Calculated properties

Within rev-vdW-DF2, NH₂ on CH-precovered Ru(0001) (9.8 CH/nm²) (1.02 nm² cell) is found to have a shortest N–Ru bond length between adsorbate and surface of 2.10 Å and a maximum N-H bond length within the adsorbate of 1.03 Å.